1. bare TiN(100), N atom (bonded to 3 C, and to Ti of the surface) of intact adsorbed NEt3, coverage 0.86 per nm²: r²SCAN ΔSCF on r²SCAN+rVV10 geometries (remark: its lab check passed, but had no case like this; the hole is probably overscreened in this small cell) N 1s BE (vs. EF, one-point calibration to experiment) 401.03 eV, N 1s chemical shift referenced to the substrate's own N 1s line 3.81 eV, core-hole screening contribution to the N 1s BE shift relative to the substrate signal 1.81 eV
2. α-cristobalite SiO2 (101) with silanol number αOH = 4.9 nm⁻² (single silanols), N atom (in C6H18N3O3Sn; bonded to 2 C and Sn; accepting an H bond from O; one of 3 alike) of the adsorbed product of the step O-Sn(NMe2)3* + O3 → O-Sn(NMe2)2(NMeCH2-OOOH)* (earlier: Sn(NMe2)4 binds at O-H and loses NMe2 as HNMe2), θ = 0.61 nm⁻²: HSE06 ΔSCF on r²SCAN+rVV10 geometries (remark: its lab check passed, but had no case like this; the product may have lower forms) N 1s XPS binding energy referred to the vacuum level of the surface before adsorption and calibrated to a single measured peak 404.62 eV
3. amorphous HfO2 with 6.7 OH groups/nm², N atom (in C8H25HfN4; bonded to H, 2 C and Hf; donating an H bond to O) of reacted Hf(NMe2)4 (turned into C8H25HfN4 (with H from the slab, on Hf and O)), θ = 0.84 nm⁻²: HSE06 ΔSCF on r²SCAN+rVV10 geometries (remark: its lab check passed, but had no case like this; one small patch, and a learned potential made the glass; other products may be lower) N 1s XPS binding energy referred to the vacuum level of the surface before adsorption and calibrated to a single measured peak 404.52 eV
4. gaseous N,N'-diisopropylformamidine (HiPr-fmd), N atom (bonded to H and 2 C), in the isolated-molecule limit: HSE06 ΔSCF on r²SCAN+rVV10 geometries N 1s BE (vs. E_vac, one-point calibration to experiment) 404.98 eV, nitrogen 1s core-electron binding energy shift (ΔCEBE) from N bonded to 3 H in gaseous NH3 -0.54 eV
5. bare Mo(110), N atom (bonded to 2 C and Hf) of intact adsorbed Hf(NMe2)4, coverage 0.89 per nm²: r²SCAN ΔSCF on r²SCAN+rVV10 geometries (remark: its lab check passed, but had no case like this; the hole is probably overscreened in this small cell; a charge-transfer final state, so the main line may lie higher) N 1s BE (vs. EF, one-point calibration to experiment) 398.33 eV
6. amorphous InGaZnO4 with 6.9 OH per nm², N atom (in C11H24N3Zr; bonded to 2 C and Zr, and to Ga of the surface) of reacted ZrCp(NMe2)3 (turned into C11H24N3Zr (with H from the slab, on Ga and O)), coverage 0.86 per nm²: PBEsol ΔSCF on r²SCAN+rVV10 geometries (remark: its lab check passed, but had no case like this; one small patch, and a learned potential made the glass; the surface is metastable, as it has a lower form; other products may be lower) N 1s XPS binding energy referred to the vacuum level of the surface before adsorption and calibrated to a single measured peak 403.79 eV
7. hydroxylated monoclinic ZrO2(-111), with 4.5 bridging OH per nm², N atom (in C4H12NSi; bonded to 2 C and Si, and to Zr of the surface) of the adsorbed product of the step O-H* + SiH2(NEt2)2 → O-SiH2(NEt2)* + HNEt2, coverage 0.75 per nm²: HSE06 ΔSCF on r²SCAN+rVV10 geometries (remark: its lab check passed, but had no case like this; the product may have lower forms) N 1s XPS binding energy referred to the vacuum level of the surface before adsorption and calibrated to a single measured peak 403.61 eV
8. bare W(110) slab, N atom (bonded to 2 C, and to W of the surface) of intact adsorbed 1,2,4-triazole, θ = 0.88 nm⁻²: RPBE ΔSCF on r²SCAN+rVV10 geometries (remark: its lab check passed, but had no case like this) N 1s BE (vs. EF, one-point calibration to experiment) 398.21 eV
9. bare GaN(10-10), surface N atom (bonded to 3 Ga, and to Mo of the adsorbate; 0.1 Å above the adsorbate-free surface's top heavy atom; one of 2 alike) beside the adsorbed product of the step MoO2Cl2 → MoO2Cl* + Cl*, coverage 1.01 per nm²: r²SCAN ΔSCF on r²SCAN+rVV10 geometries (remark: its lab check passed, but had no case like this; the product may have lower forms) N 1s XPS binding energy referred to the vacuum level of the surface before adsorption and calibrated to a single measured peak 402.02 eV, N 1s chemical shift referenced to the substrate's own N 1s line 0.23 eV, initial-state contribution to the N 1s core-level shift relative to the substrate peak 0.37 eV, core-hole screening contribution to the N 1s BE shift relative to the substrate signal -0.14 eV
10. amorphous Al2O3 with 7.2 OH per nm², N atom (bonded to 2 H and N; donating an H bond to O) of intact adsorbed N2H4, coverage 0.90 per nm²: r²SCAN ΔSCF on r²SCAN+rVV10 geometries (remark: one small patch, and a learned potential made the glass; the surface is metastable, as it has a lower form) N 1s XPS binding energy referred to the vacuum level of the surface before adsorption and calibrated to a single measured peak 406.24 eV
11. bare Ir(111) slab, N atom (in H3NSi3; bonded to 3 Si, and to Ir of the surface) of reacted trisilylamine (split into H3NSi3 (on Ir) and 6 × H (on Ir)), θ = 0.98 nm⁻²: r²SCAN ΔSCF on r²SCAN+rVV10 geometries (remark: its lab check passed, but had no case like this; other products may be lower) N 1s BE (vs. EF, one-point calibration to experiment) 397.47 eV
12. pristine β-Si3N4(0001), surface N atom (bonded to 2 Si, and to Si of the adsorbate; 0.2 Å below the adsorbate-free surface's top heavy atom) beside reacted SiH4 (split into SiH3 (on N and Si) and H (on Si)), θ = 0.67 nm⁻²: HSE06 ΔSCF on r²SCAN+rVV10 geometries (remark: its lab check passed, but had no case like this; the surface is metastable, as it has a lower form; other products may be lower) N 1s XPS binding energy referred to the vacuum level of the surface before adsorption and calibrated to a single measured peak 403.62 eV, N 1s chemical shift referenced to the substrate's own N 1s line 0.96 eV